First-principles data

1. Mn4N3 (space group Cmmm): r2SCAN formation energy -0.6 eV per atom
2. CsPbSn (space group I-42m): r2SCAN formation energy -0.2 eV per atom
3. Nb2MoO6 (space group C2): r²SCAN+rVV10 formation energy -2.6 eV per atom
4. Bi2PdO4 (space group P2_1/c): r²SCAN+rVV10 formation energy -1.1 eV per atom
5. TaVMn2Sb2 (space group P-4m2): r2SCAN formation energy -0.1 eV per atom
6. AgBiRuO4 (space group Pmna): r²SCAN+rVV10 formation energy -1.0 eV per atom
7. Bi2TeSe6 (space group R-3m): r²SCAN+rVV10 formation energy -0.1 eV per atom
8. BiSc3Te6 (space group Cm): r²SCAN+rVV10 formation energy -1.1 eV per atom
9. NbFe2 (space group Fd-3m): r²SCAN+rVV10 formation energy 0.0 eV per atom [measured: NbFe2 (P63/mmc): formation enthalpy = -11.1 kcal/mol, or -0.16 eV/atom (298 K)]
10. YCuAlP (space group P4/nmm): r²SCAN+rVV10 formation energy -0.8 eV per atom
11. KNO (space group Imm2): r²SCAN+rVV10 formation energy -0.8 eV per atom
12. Ca2SnPF3 (space group R-3m): r2SCAN formation energy -2.9 eV per atom